HfNiSi2 (Pmn21, no. 31)
functional: TM
atomic volume: 13.7 A^3/atom

Ni2CoIn3 (Cmmm, no. 65)
functional: r2SCAN meta-GGA
resistivity ρ at 300 K: 11.6 μΩ-cm

CaInSnH (P3m1, no. 156)
functional: DFT-LDA
remark: without LO-TO splitting
highest-frequency Γ mode without LO–TO splitting: 1286 1/cm

Ca3Se2Te (P-3m1, no. 164)
functional: SCAN
theoretical direct band gap: 2.702 eV